Task: estimate the HSE06 hybrid DFT result for the BaZrNb<sub>2</sub>O<sub>8</sub>(10-10) surface [P-3m1, trigonal] (5.1 Å thick layer).
Answer: ionization potential 7.1 eV

Task: estimate the DFT-LDA result for the (110) surface of LaTl5Te4 [C2/m] (8.9 Å film).
Answer: ionization potential 4.8 eV